DFT results

Q: What does r2SCAN+SOC give for Hf substituting for Ti (13-fold site) in ZrTi4Ir [C2/m] (1 in 24)?
A: The density of electronic states g(E) within roughly 0.4 eV on either side of the Fermi level is 1.027 states/eV per atom.

Task: estimate the r²SCAN result for a (11-20) slab of RbLaS2 [R-3m, rhombohedral] (6.4 Å film).
Answer: ionisation energy 4.2 eV

Q: What does MACE-MPA-0 (machine-learned potential) give for the neutral Sn_Ge defect (site 9 of 13) in Sn2Ge13Si [P3m1, trigonal] (48-atom cell, from the pure elements)?
A: The formation energy E_f is 0.2 eV.

Task: estimate the HSE result for GaAl3AsSb3 [Amm2, orthorhombic].
Answer: calculated widest DOS gap near the Fermi level EF 0.523 eV and calculated energy gap between occupied and unoccupied states 0.523 eV

Q: What does PBEsol+DMFT give for the neutral V_Na defect (site 1 of 2) in Na2MnZrSe4 [P2/m, monoclinic] (32-atom cell) (remark: not the ground state)?
A: The largest persistent d-electron local moment in the paramagnet is 4.666 μ_B and the largest unscreened (instantaneous) d-shell local moment is 4.705 μ_B.

Q: What does r²SCAN give for a neutral Rb-on-K antisite in RbK2IrH6 [Fm-3m] (30-atom cell, from the pure elements)?
A: The formation energy E_f is 0.0 eV.

Task: estimate the GGA-PBEsol result for the neutral Pt_Ag defect (next to 4 Ag and 8 Pt) in Pt5Ag3 [Cmmm, orthorhombic] (32-atom cell).
Answer: density of electronic states g(E) within roughly 0.4 eV on either side of the Fermi level 0.861 states/eV per atom

Q: What does GGA-PBEsol give for Zr2Zn3 [Fdd2]?
A: The lowest Γ-point phonon frequency excluding acoustic modes (imaginary reported as negative) is 68.78 cm^-1.

Q: What does MACE-MPA-0 (machine-learned potential) give for a neutral Ge-on-Sn antisite (site 2 of 4) in Sn4Ge3Si5 [Pmm2] (24-atom cell, from the pure elements)?
A: The formation energy E_f is -0.1 eV.

Q: What does HISS give for a film with its surfaces parallel to the (11-20) planes of BaRhTeO6 (about 8 Å thick (on the ordered crystal's own axes), with S for the outermost O)?
A: The largest atomic spin magnetic moment is 0.386 μ_B.

Task: estimate the GGA-PBEsol result for FePtCu2 [I-4m2, tetragonal].
Answer: longitudinal sound velocity vl (polycrystalline) 4.778 km/s, isotropic aggregate VS 2.297 km/s and Debye temperature from elastic constants 331.8 K

Q: What does HSE12s give for a film with its surfaces parallel to the (010) planes of MnPdTe4 (about 8 Å thick ({11-20} on the underlying hexagonal axes), with Ni for the outermost Mn)?
A: The magnetic moment per atom is 0.3 Bohr magnetons per atom.

Task: estimate the LDA result for the neutral Sn_Ir defect (5-fold site) in CaIr2Sn2 [P4/nmm, tetragonal] (30-atom cell).
Answer: density of electronic states g(E) within roughly 0.4 eV on either side of the Fermi level 0.414 states/eV per atom

Task: estimate the HSE result for the Ru_Al defect (site 1 of 4) in kyanite (Al2SiO5) [P-1, triclinic] (1 in 8).
Answer: a-axis length 5.634 Å, cell length b 7.196 Å, cell length c 7.863 Å, ⟨dNN⟩ (dopant site, 6-fold coordination) 2.020 Å and relative change in volume per atom 2.388 %

Task: estimate the r2SCAN+D3(BJ) result for a sheet of NiTeS [P3m1] (1 layer) (remark: doubtful).
Answer: electron work function 4.5 eV

Task: estimate the HISS result for TaTi5O12 [C2/m, monoclinic] (remark: doubtful: the average over energy may be far from the value at the Fermi level itself, and can even change the other way).
Answer: density of electronic states g(E) within roughly 0.4 eV on either side of the Fermi level 0.308 states/eV per atom